[SCAN+rVV10] Co-Pd-Fe compound Co₃Pd₂Fe₃ in No. 156: net magnetic moment μ = 1.82 μB per atom
[r2SCAN meta-GGA] HgMg2S2Te in P3m1, +1% uniaxial strain along [0001]: a = 4.223 Å, cell length c = 20.96 Å, ρ_calc = 4.522 g/cc, mean nearest-neighbour (NN) spacing = 2.535 Å, distance from tellurium to the closest atom in its first coordination shell = 2.712 Å, distance from Te to its farthest first-shell neighbor = 2.850 Å